First-principles data

- Sc4Ru3Ir (Im-3m): revTPSS (remark: doubtful: it includes the strain energy of another functional's geometry) energy of mixing from ScIr and ScRu in the Pm-3m structure -26.59 meV/atom